First-principles data

compound & space group & method & remark & result \\
\hline
MgSe & I4/m & r2SCAN+rVV10 & elastically unstable & elastic constant C11 53.4 GPa; elastic constant C12 37.2 GPa; elastic constant C13 24.6 GPa; elastic constant C33 51.4 GPa; elastic constant C44 10.3 GPa; elastic constant C66 -1.0 GPa \\
Sc2ZrTiN4 & No. 10 & r2SCAN meta-GGA & - & elastic constant C44 181 GPa; elastic constant C55 183 GPa; elastic constant C66 183 GPa; elastic constant C15 -7.6 GPa; elastic constant C25 6.8 GPa; elastic constant C35 1.2 GPa \\
Cr2Te4O11 & P21/c & r2SCAN+U & - & elastic constant C11 103 GPa; elastic constant C12 22.3 GPa; elastic constant C13 18.6 GPa; elastic constant C22 108 GPa; elastic constant C23 62.5 GPa; elastic constant C33 123 GPa \\
Sr2GeO4 & No. 14 & r2SCAN meta-GGA & - & elastic constant C11 143 GPa; elastic constant C12 47.2 GPa; elastic constant C13 58.6 GPa; elastic constant C22 186 GPa; elastic constant C23 53.4 GPa; elastic constant C33 145 GPa \\
Y2MnPd9 & No. 123 & r2SCAN meta-GGA & - & elastic constant C11 185 GPa; elastic constant C12 119 GPa; elastic constant C13 123 GPa; elastic constant C33 185 GPa; elastic constant C44 73.7 GPa; elastic constant C66 69.4 GPa \\
Y2Ge5 & No. 59 & r2SCAN meta-GGA & - & elastic constant C11 163 GPa; elastic constant C12 48.9 GPa; elastic constant C13 48.0 GPa; elastic constant C22 138 GPa; elastic constant C23 52.3 GPa; elastic constant C33 122 GPa \\
MgTaIr2 & No. 139 & r2SCAN meta-GGA & - & elastic constant C11 361 GPa; elastic constant C12 177 GPa; elastic constant C13 176 GPa; elastic constant C33 392 GPa; elastic constant C44 132 GPa; elastic constant C66 169 GPa \\
Mn3Co3Ga2 & No. 47 & r2SCAN meta-GGA & - & elastic constant C44 121 GPa; elastic constant C55 77.9 GPa; elastic constant C66 120 GPa \\
Pm2O3 & No. 12 & r2SCAN meta-GGA & - & elastic constant C44 33.7 GPa; elastic constant C55 63.5 GPa; elastic constant C66 84.6 GPa; elastic constant C15 20.1 GPa; elastic constant C25 18.6 GPa; elastic constant C35 -2.2 GPa \\
Ca2IrInC & No. 123 & r2SCAN meta-GGA & - & elastic constant C11 146 GPa; elastic constant C12 5.5 GPa; elastic constant C13 36.0 GPa; elastic constant C33 393 GPa; elastic constant C44 46.2 GPa; elastic constant C66 11.1 GPa \\
Y5RuAu2 & Pbam & r2SCAN meta-GGA & - & elastic constant C44 26.6 GPa; elastic constant C55 27.2 GPa; elastic constant C66 24.4 GPa \\
RbPb & No. 142 & r2SCAN meta-GGA & - & elastic constant C11 18.1 GPa; elastic constant C12 8.3 GPa; elastic constant C13 7.2 GPa; elastic constant C33 23.5 GPa; elastic constant C44 7.6 GPa; elastic constant C66 8.0 GPa \\
Sr2NbMoO6 & No. 12 & r2SCAN+U & - & elastic constant C11 291 GPa; elastic constant C12 90.1 GPa; elastic constant C13 126 GPa; elastic constant C22 277 GPa; elastic constant C23 129 GPa; elastic constant C33 273 GPa \\
MgGa4Al4 & I4/mmm & r2SCAN meta-GGA & - & elastic constant C11 95.7 GPa; elastic constant C12 57.5 GPa; elastic constant C13 57.9 GPa; elastic constant C33 80.8 GPa; elastic constant C44 19.3 GPa; elastic constant C66 20.3 GPa \\
Ca3GaAlSi2 & No. 44 & r2SCAN meta-GGA & - & elastic constant C44 30.2 GPa; elastic constant C55 42.6 GPa; elastic constant C66 40.2 GPa \\
LaErO3 & Pnma & r2SCAN meta-GGA & - & elastic constant C11 268 GPa; elastic constant C12 104 GPa; elastic constant C13 117 GPa; elastic constant C22 214 GPa; elastic constant C23 106 GPa; elastic constant C33 256 GPa \\